First-principles data

- Y2CaO4 (space group Cmcm), yttrium-site strontium (Sr_Y), 1-in-8 replacement: DFT (LDA) (remark: doubtful: it includes the strain energy of another functional's geometry) substitutional energy 4.49 eV
- Cd2Mg (space group Fmmm): TM cell volume per atom 20.5 Å³/atom
- ZnHgSSe (space group Pm): PET-MAD-S 1.6 (machine-learned potential) (remark: without LO-TO splitting) maximum zone-center phonon frequency (no LO-TO splitting) 290 cm^-1
- ReOCl4 (space group I4): r²SCAN+rVV10 lattice constant a 8.349 Å, c lattice constant 3.979 Å
- Pt4Ni5 (space group I4/mmm), (100) surface, 3.9 Å film: HSEsol (remark: doubtful: the cells may be in different spin or electronic states, so their differences needn't come from the stated change) DOS near EF (about ±0.2 eV) 0.326 states/eV per atom, spin polarisation near the Fermi level -17.69 %, maximum local spin moment 1.275 Bohr magnetons
- PtRhMo (space group I4mm): DFT-PBEsol bulk modulus B 285 GPa
- Al2GaScO6 (space group P-3m1), oxygen-site chlorine (Cl_O) (next to 1 Al and 3 Ga), 16.7% Cl-doped: PBE0 (remark: doubtful) calculated largest spacing between adjacent energy levels near the Fermi level 1.010 eV, cell spin magnetic moment 0.440 Bohr magnetons, maximum local spin moment 0.202 Bohr magnetons
- Ruddlesden-Popper Sr2TiO4 (space group I4/mmm), (100) surface, 3.9 Å film: MS-B86bl VBM depth below vacuum 3.94 eV
- CuCd2InS4 (space group I-42m): vdW-DF2 (remark: doubtful: it includes the strain energy of another functional's geometry) formation enthalpy -0.63 eV atom⁻¹
- Pb2BaI6 (space group R-3m), neutral iodine-on-lead antisite defect (I_Pb), 36-atom supercell, elemental reference states: rVV10 energy of formation 2.38 eV
- Zr8N8TeSe3 (space group Imm2): DFT-PBEsol calculated band gap Eg 0.00 eV
- Al5Mo (space group C2/c), aluminum-site silver (Ag_Al) (next to 10 Al and 2 Mo), 1-in-30 replacement: DFT-r2SCAN substitutional energy 0.46 eV
- Sn4Au2Sr3 (space group C2/m): DFT-PBEsol average distance between Sn and its 3 nearest neighbours 2.847 Å
- WSSe (space group Pm), sheet, 2 layers: rVV10 (remark: doubtful) E_vac − E_CBM 4.02 eV
- CoIr4, (0001) slab, thickness ≈ 11 Å, indexed as {111} in the underlying cubic cell, Ru substituted for the outermost Ir: DFT-HSE06 calculated band gap Eg 0.00 eV
- YAu3Ga2 (space group C2/m), (100) surface, 22.9 Å film: DFT-PBEsol work function φ 4.56 eV
- FeMg2H6 (space group Fm-3m), neutral magnesium vacancy defect (Vac_Mg), calculated in a cell of 36 atoms: PBEsol0 calculated E_LUMO − E_HOMO 0.871 eV, cell spin magnetic moment 2 Bohr magnetons, maximum local spin moment 0.600 Bohr magnetons
- GaAuMg2Se4 (space group I-42m): DFT-PBEsol orientationally averaged effective hole mass (harmonic average) 0.370 m0, G_VRH 15.87 GPa, Young's modulus (Voigt–Reuss–Hill average) 43.53 GPa, single-crystal elastic constant C11 70.61 GPa, single-crystal elastic constant C12 53.61 GPa
- SnC2O4 (space group C2/c): DSH calculated largest spacing between adjacent energy levels near the Fermi level 5.280 eV, calculated E_LUMO − E_HOMO 5.280 eV
- RhHf3S6 (space group R-3): DFT-r2SCAN formation enthalpy -1.56 eV atom⁻¹
- MoZr2Mg (space group P4/mmm), (110)-oriented surface, 4.8 Å thick: mBEEF work function φ 3.81 eV
- Zn2Hg3Cd3Se8 (space group Cmm2), selenium-site antimony (Sb_Se) (next to 2 Cd, 1 Hg and 1 Zn), 1-in-16 replacement: TASK calculated largest spacing between adjacent energy levels near the Fermi level 0.788 eV, calculated E_LUMO − E_HOMO 0.000 eV
- Zr5Ti3Co2Ag6 (space group I4mm): DFT-r2SCAN formation enthalpy -0.05 eV atom⁻¹
- full-Heusler SnNi2Zr, (110)-oriented surface, 6.6 Å thick: DFT-HSE06 work function φ 4.03 eV
- GaMn4C2As (space group P-6m2), (11-20)-oriented surface, 7.3 Å thick: DFT-PBEsol mean nearest-neighbor separation 2.048 Å, distance between the top and bottom atomic planes of the slab 6.691 Å, smallest interatomic separation 1.850 Å
- AgHf (space group P4/nmm), (001)-oriented surface, 13.1 Å thick: DFT-HSE06 (remark: doubtful: it includes the strain energy of another functional's geometry) surface energy 2.93 J/m²
- MnCuCs2Cl6 (space group I4/mmm): DFT-r2SCAN cell volume per atom 25.8 Å³/atom
- LiNbO3-type TiZnO3: DD-r²SCANH calculated largest spacing between adjacent energy levels near the Fermi level 5.050 eV, calculated E_LUMO − E_HOMO 5.050 eV [experiment: TiZnO3 (R-3): band gap 3.1 eV]
- Cu8As (space group I4/mmm), (100)-oriented surface, 7.7 Å thick: DFT-r2SCAN calculated band gap Eg 0.00 eV
- In2GaAlSe6 (space group C2/c), (001) surface, 5.3 Å film: DFT-PBEsol VBM depth below vacuum 5.51 eV
- Fr2TlRhF6 (space group Fm-3m), (110) surface, 9.8 Å film: r²SCAN+SOC surface energy 0.32 J/m²
- ZnPt2Y (space group P4/mmm), neutral platinum-on-yttrium antisite defect (Pt_Y), calculated in a cell of 32 atoms: DFT-r2SCAN mean radial shift ⟨Δr⟩ of the defect's first neighbours (negative if inward) -0.020 Å, maximum change in position of a host atom 0.203 Å